First-principles data

## Hf2ZrN (Cmmm, No. 65), +2.4% [010] uniaxial strain
vdW-DF results
cell volume per atom: 18.5 Å3/atom

## In2Ga3P4As (R3m)
GFN1-xTB (tight binding) results
cell volume per atom: 23.9 Å3/atom